According to rev-vdW-DF2, the reaction Ru(tmm)(CO)* → Ru(tmm)* + CO* on Ru(10-15) (tmm: trimethylenemethane) (remark: this method missed its lab check) has an activation barrier from the adsorbed reactant of 0.26 eV.